First-principles data

Compound, Space group, System, Method, Remark, Result
orthorhombic Ni2Mn, "Cmmm, no. 65", -, "Meep, on r2SCAN", -, WGP extinction ratio at 248 nm 23.8 dB; wire-grid transmission for the passed polarisation at 248 nm 47 %
triclinic InZn3CuS5, "P1, no. 1", -, r2SCAN, -, theoretical band-gap energy 1.30 eV
cubic Co24Fe5, "I-43m, no. 217", -, r2SCAN, -, net spin moment 2.00 Bohr magnetons per atom
TiVO3, R3c, -, r2SCAN, -, volumetric mass density 4.77 g/cm^3; energy above the convex hull of competing phases -24 meV atom⁻¹; E_coh 6.56 eV per atom
MgV4O10, P-1, -, "HSE06, on the structure from r2SCAN+U, of the electrons alone, at long wavelengths", -, optical anisotropy Δn 0.304; n 2.131
Tl2HgSnTe4, I-42m, -, r2SCAN+rVV10, -, largest principal value of the r2SCAN BTE lattice thermal conductivity tensor at 300 K 0.43 W/mK
AgAuZn2, Fm-3m, "wavelength: 633, thickness: 10", "r2SCAN, from the optical spectrum", -, Drude plasma frequency 9.30 eV
L21 AlMnCo2, -, -, r2SCAN, -, spectral width of the hyperbolic region 0.00 eV; CIELAB chroma 8; CIELAB lightness 74; a* 0.00; color coordinate b* -8; minimum ħω_p over polarizations 2.32 eV
Ti7Al6, R-3m, (02-21) surface, r2SCAN, -, surface formation energy 1.79 J/m²
BaCoO2, P3121, -, r2SCAN+U+rVV10, -, net spin moment 0.00 Bohr magnetons per atom
tetragonal AlMg, "P4/mmm, no. 123", (100) surface plane, r2SCAN+rVV10, -, surface formation energy 0.99 J/m²
monoclinic Ge4Te3S, "P2/c, no. 13", -, r2SCAN, -, volumetric mass density 5.52 g/cm^3; energy above the convex hull of competing phases 94 meV atom⁻¹; E_coh 3.19 eV per atom
L12 trititanium aluminide, -, -, r2SCAN, -, absolute spin polarisation at the Fermi level 0.00 %
rhombohedral V2TaC2, "R-3m, no. 166", -, "r2SCAN, at 300 K with vibrations", -, equilibrium volume at 300 K (r2SCAN + phonons) 11.16 A^3/atom
monoclinic In3CuNa2, "Cm, no. 8", -, r2SCAN, -, atomic volume 24.4 A^3/atom
tetragonal GaLa5Te4, "I4/m, no. 87", -, r2SCAN+rVV10, -, enthalpy of formation -1.64 eV per atom
rhombohedral Ga3Co6Mn6Ge, "R-3m, no. 166", -, r2SCAN, the magnetic order is undecided, maximum atomic magnetic moment μ_max 3.35 μ_B; magnetization 0.72 T; absolute spin polarisation at the Fermi level 40 %; energy advantage of parallel spin alignment over the best alternative arrangement -86 meV per magnetic atom
cubic GaIn3Sb4, "P-43m, no. 215", -, "Meep, on r2SCAN+rVV10 with the gap of HSE06", -, WGP extinction ratio at 365 nm 38.1 dB; wire-grid transmission for the passed polarisation at 365 nm 60 %
tetragonal CdHg4Se5, "I-4m2, no. 119", -, HSEsol, -, volumetric mass density 7.69 g/cm^3; energy above the convex hull of competing phases 2 meV atom⁻¹
tetragonal La2CaSe4, "I-42d, no. 122", -, r2SCAN+rVV10, -, shear modulus of elasticity 33 GPa; Young modulus 85 GPa
hexagonal rhodium monoboride (RhB), "P63/mmc, no. 194", (10-12) surface plane, r2SCAN, -, work function φ 4.99 eV
MgZn3Te4, I-42m, -, "a calculation of effective masses (r2SCAN on HSE06's structure, without spin-orbit coupling)", -, splitting between the spin-up and spin-down conduction band minima 0.00 eV; energy separation to the next conduction band at the CBM 0.90 eV; minimum energy spacing between the highest and second-highest valence bands near the band edge 0.00 eV; lowest hole effective mass in any crystal direction 0.62 m_0; effective hole mass mh* along the direction of largest mass 0.62 m_0; absolute VBM offset between spin channels 0.00 eV
tetragonal SnHf3, "I4/mmm, no. 139", -, r2SCAN, -, bulk elastic modulus 118 GPa
orthorhombic Nb2LaKO7, "Amm2, no. 38", -, DD-RSH-CAM with spin-orbit coupling, -, theoretical lowest direct band-to-band transition energy minus band gap in DD-RSH-CAM 0.22 eV